{"compound": "Ga4SnO8", "space_group": "C2/m", "system": "Ga interstitial", "method": "a hydrogen-like model (on r²SCAN's band mass)", "remark": "a hydrogen-like estimate", "donor ionisation energy (EC − ED) [eV]": 0.04}